Simulation summary

r2SCAN meta-GGA run on Y5Pb3 in P63/mcm, +2% biaxial strain in the (10-10) plane finished: cell volume per atom = 30.3 Å³/atom